Simulation summary

| formula | symmetry | case | functional | result |
|---|---|---|---|---|
| trigonal Sn2S2SeTe | P3m1 | point defect S_{Sn}[0] (next to 3 Se and 3 Te), under -0.75% of biaxial strain in the (0001) plane (on the ordered crystal's own axes), 24-atom cell, from the pure elements | PBE+D3(BJ) | defect formation energy 1.2 eV |
| trigonal In2SeS | P-3m1 | - | PBE+D3(BJ) | cell parameter a 3.956 Å; cell parameter along the c axis 16.46 Å |